r2SCAN on r2SCAN+rVV10 geometries predicts that intact adsorbed Si(OEt)4 on bare Ru(0001) (coverage 0.99 per nm²) has a work function with the adsorbate of 2.73 eV. r2SCAN on r2SCAN+rVV10 geometries gives reacted NF3 (split into FN (on Ir) and 2 × F (on Ir)) on bare Ir(111) (coverage 0.98 per nm²) (remark: other products may be lower) a work function with the adsorbate of 6.36 eV.